r²SCAN run on K2AuAsS4 (space group P2_1/m), neutral vacant As site (VAs), 32-atom cell, chemical potentials of the pure elements finished: formation enthalpy = 2.23 eV
DFT-LDA run on Mg2NiSO3 (space group Amm2) finished: E_f = -2.11 eV per atom
GGA-PBEsol run on LaPt3Al2 (space group Cmcm), (110) facet, film 6.3 angstroms in thickness finished: DOS near E_F (about ±0.2 eV) = 0.608 states/eV per atom
GGA-PBEsol run on Ta4WMn5 (space group P4/mmm), (110) facet, film 8.5 angstroms in thickness finished: surface energy = 3.12 J/m²
HSE run on Mg3In2SnO8 (space group Cm), neutral O vacancy (site 2 of 8), 28-atom cell finished: average displacement of first-nearest-neighbor atoms away from the defect site = 0.044 Å, maximum change in position of a host atom = 0.213 Å
r2SCAN+D3(BJ)+SOC run on Au2Zn2In (space group I4/mmm), (100) surface, 9.2 Å film (remark: doubtful: it includes the strain energy of another functional's geometry) finished: surface energy = 1.13 J/m²
r2SCAN+rVV10 run on Ti2IrPtCu2Al2 (space group P-4m2) finished: DOS near E_F (about ±0.4 eV) = 0.499 states/eV per atom
r²SCAN run on Sr2Ag4In3Al (space group P-4m2), neutral Al-on-Ag antisite (site 3 of 3), 30-atom cell finished: DOS near E_F (about ±0.4 eV) = 0.462 states/eV per atom
MACE-MPA-0 (machine-learned potential) run on zinc blende InN, W incorporated on the In sublattice (WIn), 1 in every 27 substituted finished: energy of substitution = 0.14 eV
HSE12s run on FeRhNi2 (space group I4/mmm), (100) facet, film 7.1 angstroms in thickness (remark: doubtful: it includes the strain energy of another functional's geometry) finished: surface energy = 1.48 J/m²
r²SCAN run on Ga2Sn2Bi (space group I4/mmm), neutral Bi vacancy, 25-atom cell, from the pure elements finished: formation enthalpy = -0.27 eV
HSE run on ordered Zr0.5Ti0.5Au3 (space group C2/m), Na incorporated on the Zr sublattice (NaZr), 1 in every 4 substituted finished: DOS near E_F (about ±0.4 eV) = 0.447 states/eV per atom
HSE06+D3(BJ) run on Cu2HfSe3 (space group P2_1/m) finished: computed direct band gap = 1.167 eV
SevenNet-0 (machine-learned potential) run on SrTa2O6 (space group P4/mmm), Hf incorporated on the Ta sublattice (HfTa), 1 in every 8 substituted finished: energy of substitution = -0.04 eV
GGA-PBEsol run on Rb5ClI4 (space group Immm), (001) surface, 12.7 Å film finished: valence band maximum below the vacuum level = 4.95 eV
r²SCAN run on Pt3Cu16Au2Zn3 (space group P1), close pair finished: DOS near E_F (about ±0.4 eV) = 0.330 states/eV per atom
rVV10 run on Hf2NbTe6 (space group C2/m) finished: DOS near E_F (about ±0.4 eV) = 0.524 states/eV per atom, arithmetic mean of the Voigt and Reuss shear moduli = 14.07 GPa, aggregate Young's modulus Y (VRH) = 36.39 GPa, VRH Poisson's ratio = 0.293
HSE run on Ga2STe2 (space group Imm2), neutral S-on-Te antisite, 35-atom cell finished: computed maximum gap around the Fermi energy = 2.361 eV, computed HOMO-LUMO energy gap ΔE_HL = 2.361 eV
DFT-LDA run on Cu8Ge (space group I4/mmm), (100) facet, film 15.3 angstroms in thickness finished: DOS near E_F (about ±0.2 eV) = 0.283 states/eV per atom
GGA-PBEsol run on TiPt4Pd3Si8 (space group Pm), neutral vacant Si site (VSi) (site 2 of 8), 32-atom host supercell finished: DOS near E_F (about ±0.4 eV) = 0.388 states/eV per atom
r2SCAN+rVV10 run on K2Zn3O4 (space group C2/c) finished: computed maximum gap around the Fermi energy = 1.985 eV, computed HOMO-LUMO energy gap ΔE_HL = 1.985 eV
GGA-PBEsol run on Sr2CaAl9 (space group R-3m), Y incorporated on the Sr sublattice (YSr), 1 in every 8 substituted finished: DOS near E_F (about ±0.4 eV) = 0.421 states/eV per atom
r2SCAN+rVV10 run on Hf3Zr4N7 (space group R3), neutral vacant Zr site (VZr) (site 2 of 2), 28-atom host supercell finished: DOS near E_F (about ±0.4 eV) = 0.235 states/eV per atom
HISS run on Ca2AlSi (space group Amm2), (010) facet, film 11.1 angstroms in thickness finished: computed E_g = 0.00 eV
r2SCAN+rVV10 run on Ta2NbWSe8 (space group Pmm2), P incorporated on the Se sublattice (PSe) (next to 1 Ta and 2 W), 1 in every 16 substituted finished: energy of substitution = 1.29 eV
GGA-PBEsol run on Sr2MgAg (space group P4/mmm) finished: average volume per atom = 31.6 Å³/atom
DFT-LDA run on CaCuAs (space group I4_1md), (110) facet, film 4.3 angstroms in thickness (remark: doubtful: it includes the strain energy of another functional's geometry) finished: surface energy = 1.14 J/m²
optB88-vdW run on ordered Sn0.5Ge0.5 (space group P6_3/mmc), (10-11) facet, 10.9-Å-thick slab passivated with hydrogen finished: valence band maximum below the vacuum level = 4.31 eV
DFT-LDA run on Ru3Ir (space group P63/mmc), Cu substituting for Ru, 1 in 18 finished: DOS near E_F (about ±0.4 eV) = 0.879 states/eV per atom
r²SCAN run on In3Al3P5Sb (space group Pm) finished: computed maximum gap around the Fermi energy = 0.580 eV, computed HOMO-LUMO energy gap ΔE_HL = 0.580 eV
HISS run on MoPt2Si3 (space group Pmc2_1), Ni incorporated on the Pt sublattice (NiPt) (10-fold site), 1 in every 8 substituted finished: DOS near E_F (about ±0.4 eV) = 0.151 states/eV per atom
PET-OMat-S (machine-learned potential) run on SrMgPd2Ga (space group I-4m2) finished: arithmetic mean of the Voigt and Reuss shear moduli = 17.81 GPa, aggregate Young's modulus Y (VRH) = 48.65 GPa, elastic constant C11 = 76.05 GPa, elastic constant C12 = 45.77 GPa, elastic constant C13 = 55.20 GPa, elastic constant C33 = 83.24 GPa